DFT results

Sc5Co4Pd in P4/mmm, (110) facet, 4.3 Å film
functional: HSE06
work function φ: 3.1 eV

Ca5S4Se in C2/m, (010) facet, 6.0 Å film
functional: r2SCAN
theoretical minimum vertical band gap: 1.794 eV

Ti2NbCo3 in Imma, (001) facet, 5.9 Å film
functional: PET-OMat-S (machine-learned potential)
surface energy γ: 2.1 J m⁻²

LaPt4CuGa2 in R-3m, (11-20) facet, 10.6 Å film
functional: r²SCAN+SOC
DOS near EF (about ±0.2 eV): 0.414 states/eV per atom

Ba2TaNbO6 in Fm-3m
functional: LDA
DOS near EF (about ±0.4 eV): 0.254 states/eV per atom

MgZnO2 in P-4m2, (100) facet, 14.6 Å film
functional: LDA
electron affinity: 4.1 eV

ScBi3S6 in P2_1/m, neutral antisite bismuth on the scandium sublattice, 40-atom cell, from the pure elements
functional: MS-B86bl
remark: doubtful: it includes the strain energy of another functional's geometry
E_f: 3.9 eV

MnFeSi in P3m1, neutral antisite silicon on the manganese sublattice (14-fold site), 36-atom cell
functional: r²SCAN+rVV10
remark: not the ground state; doubtful: the moment doesn't fit the electron count, so bands are partly filled on this k-mesh
net spin magnetic moment per cell: 9.188 Bohr magnetons
largest on-site spin moment: 2.690 Bohr magnetons

Mg5Y, (101)-oriented film, about 13 Å thick ({301} on the underlying tetragonal axes), with Ag for the outermost Mg
functional: r2SCAN
DOS near EF (about ±0.2 eV): 0.620 states/eV per atom

Ta7GeCo4 in Imma, far pair
functional: SCAN+rVV10
remark: doubtful: the average over energy may be far from the value at the Fermi level itself, and can even change the other way
DOS near EF (about ±0.4 eV): 0.851 states/eV per atom

NiSnSb in R-3m, (0001) facet, 7.0 Å film
functional: rMS-RPBEl
DOS near EF (about ±0.2 eV): 0.620 states/eV per atom

SrBi2S4 in Cmcm, As substituting for S (next to 4 Bi), 1 in 16
functional: DD-RSH-CAM
remark: doubtful: differences from other cells or methods may come from unequal k-meshes, smearings or other settings
largest on-site spin moment: 0.577 Bohr magnetons

AgAlSe2 in P-4m2, Cd substituting for Ag, 1 in 8
functional: MS-PBEl
remark: doubtful: it includes the strain energy of another functional's geometry
substitutional energy: 0.7 eV

CrHfCN in P3m1
functional: HSE06
largest on-site spin moment: 2.925 Bohr magnetons

CaMgAl in C2/m
functional: r2SCAN
lattice parameter along the a axis: 10.21 angstrom
lattice parameter b: 5.905 angstrom
c lattice constant: 5.950 angstrom

Pd2Zn3Al2 in C2/m, (100) facet, 8.7 Å film
functional: r2SCAN
work function φ: 4.6 eV

MnAlGe in Pnma, (100) surface, 12.4 Å film
functional: mBEEF
work function φ: 4.5 eV

VNi5 in C2/m, (110) surface, 12.5 Å film
functional: HSE06
theoretical E_gap: 0.0 eV

RuRhCoAl3 in P3m1, (11-20) surface, 4.1 Å film
functional: HSE06
remark: doubtful: it includes the strain energy of another functional's geometry
surface energy γ: 2.2 J m⁻²

Mg3LaAl8 in P3
functional: r²SCAN+SOC
DOS near EF (about ±0.4 eV): 0.393 states/eV per atom

Ti3MoRh2 in P-3m1, substitutional silver on the rhodium site (next to 8 Ti), 1 in 12
functional: r2SCAN
DOS near EF (about ±0.4 eV): 0.549 states/eV per atom

Cu3Ge in I4/mmm, (100) surface, 7.3 Å film
functional: HSE06
theoretical E_gap: 0.0 eV

SnSb2Te4 in R-3m, Pb substituting for Sn, 1 in 4
functional: HSE06
theoretical widest band gap in the vicinity of the Fermi level: 0.552 eV
theoretical electronic gap between occupied and empty levels: 0.552 eV

Hf3ZrCo4 in R-3m, neutral antisite cobalt on the zirconium sublattice, 32-atom cell, from the pure elements
functional: r²SCAN+rVV10
remark: doubtful: it includes the strain energy of another functional's geometry
E_f: 1.5 eV